First-principles data

GaN (P63mc) with Be on 2.08% of the Ga sites (9.2×10²⁰ cm⁻³), periodic array of neutral dopants, at the undoped r2SCAN lattice, no spin-orbit coupling by r2SCAN (remark: not checked against measurements) -> depth of EF below the valence-band edge for rigid undoped-host bands with the same hole count 0.133 eV, Fermi-level density of states N(EF) for the same number of holes in rigid host bands 1.1e+22 per eV per cm³
layered hexagonal (held flat) ZnO with Mg on 33.3% of the cation sites, clamped to the wurtzite phase's (0001) plane at +3% biaxial strain, one quasi-random Zn32Mg16O48 cell by r2SCAN+rVV10 -> Bader charge of Zn (average) 1.30 e, Bader charge of Mg (average) 1.74 e, Bader charge of O (average) -1.45 e
reaction Ti(N(CH3)2)2Cl* → Ti(N(CH3)2)Cl* + N(CH3)2* on Al-terminated Al3Ti(110) by rev-vdW-DF2 (remark: this method puts whole depositions too far uphill; the program warned about an electronic state) -> reaction energy with each species adsorbed separately 0.09 eV
single boron solute atom on a substitutional site 2.5 Å below the (111) surface of molybdenum by BEEF-vdW on rescaled rev-vdW-DF2 geometries (remark: the same calculation in rev-vdW-DF2 missed its lab check on pure metals) -> energy change on replacing one molybdenum atom with boron drawn from gaseous BH3 less 3/2 H2, the removed atom going to solid molybdenum 0.18 eV, segregation energy relative to the equivalent site 5.2 Å below the surface (negative if this site is favored) -1.17 eV
dissociative attachment process e + AsOI → I + AsO⁻ in the gas phase by PBE0-D3(BJ)//ωB97X-D3(BJ) (remark: not checked against measurements) -> thermodynamic threshold energy at 0 K 0.87 eV
gas-phase ion-pair formation e⁻ + Ru(EtCp)Me → RuMe⁺ + EtCp⁻ + e⁻ by ωB97M-V//ωB97X-D3(BJ) (remark: not checked against measurements; a ground state's spin is unsure) -> thermodynamic threshold energy at 0 K 9.74 eV
amorphous oxide with a metal composition of In:Ga:Zn = 4:1:1, O atom (bonded to 4 In; 3.40 Å from the defect) at an O vacancy (charge 0; the missing O was bonded to 4 In; nearest metals In at 1.6 Å, In at 2.0 Å, In at 2.2 Å, In at 2.6 Å and Ga at 3.7 Å) by r2SCAN (remark: such values missed their lab check; a learned potential made the glass; it may ionize in a larger cell) -> ¹⁷O C_Q -2.71 MHz, quadrupolar asymmetry 0.84
alpha-quartz SiO2 (space group P3221), C on Si's site next to Mg on Si's site, charge -1, spin 1/2, about C1 symmetry, nucleus: C with 3 O at 1.21 to 1.32 Å, part of the defect, 2.55 Å from the atom with the most spin by r2SCAN on HSE06 geometries -> spin density integrated over the atom's Voronoi cell -0.001 electrons
amorphous oxide with a metal composition of In:Ga:Zn = 1:2:1, O atom (bonded to 2 Ga and 1 Zn; 3.47 Å from the defect) at an O vacancy holding one H (charge +1; as H on metal; the missing O was bonded to 3 Ga; nearest metals Ga at 1.7 Å, Ga at 2.7 Å, Zn at 3.2 Å, Ga at 3.3 Å and Zn at 3.5 Å) by LAK on r2SCAN geometries (remark: such values missed their lab check; a learned potential made the glass) -> ¹⁷O C_Q 4.75 MHz
amorphous InGaZnO4, O atom (bonded to 1 In and 2 Ga; 3.85 Å from the defect) at interstitial H (charge -1; as H on metal; nearest metals Zn at 1.6 Å, In at 2.1 Å, Zn at 2.8 Å, In at 3.0 Å and Ga at 3.3 Å) by LAK on r2SCAN geometries (remark: such values missed their lab check; a learned potential made the glass; usually not the lowest form at this charge) -> ¹⁷O C_Q 4.63 MHz
amorphous oxide with a metal composition of In:Ga:Zn = 3:1:1, In atom (with a share of the trapped electrons; neighbours O at 2.13, 2.18 and 2.34 Å; nearest metal Zn at 2.61 Å; 2.87 Å from the defect) at interstitial H (charge -1; as a hydroxyl; nearest metals In at 2.7 Å, In at 2.8 Å, In at 2.9 Å, Ga at 2.9 Å and Zn at 3.1 Å) by LAK on r2SCAN geometries (remark: such values missed their lab check, which had only other elements; a learned potential made the glass; it may ionize in a larger cell; metals trap two of the electrons, and in HSE06 such forms are almost never as stable as charge +1; includes a lasting rearrangement of the glass) -> ¹¹⁵In quadrupolar coupling constant C_Q 279 MHz, quadrupolar asymmetry 0.82
Al (space group Fm-3m), coherent twin boundary on (111) by RPBE on r2SCAN geometries (remark: not checked against measurements) -> fault energy per unit area 51.8 mJ/m²
amorphous In-Ga-O with In:Ga = 1:1, O atom (neighbours Ga at 1.92 Å (which has 5 O), In at 2.15 Å (6 O), In at 2.22 Å (6 O), In at 2.28 Å (6 O)), non-defective cell, melt-quench realization 1, spectrum broadened by 1 eV, photon energies calibrated using the experimental ZnO peak by r2SCAN with a full core hole (remark: not checked against measurements; a learned potential made the glass) -> peak absorption cross section at the oxygen K edge (1st peak out of 3) 0.84 Mb, O K-edge XAS peak cross-section (peak 2 of 3) 0.79 Mb, maximum cross-section of the 3rd of 3 peaks in the O K-edge absorption spectrum 0.91 Mb
one-atom-thick Au film lattice-matched to Ru(0001) by PBEsol (remark: the added element's arrangement is assumed) -> electron work function 5.2 eV
monoclinic HfO2 (space group P21/c, #14), W at an interstitial site, Δμi = 0 for all elements, relative to the elemental phases by HSE06 (remark: a lower state may be missing; a hybrid suits this metal reservoir poorly; not checked against measurements) -> E_f(q = +1, EF = E_VBM) 3.50 eV, E_f(q = 0, EF = E_VBM) 7.94 eV
bond scission in SiHF2* yielding SiHF* + F* on hexagonal MoSi2(10-11) terminated by Si atoms by rev-vdW-DF2 (remark: this method missed its lab check; the surface itself rearranges; a pose with a barely broken bond is lower) -> reaction barrier measured from the adsorbed reactant 0.05 eV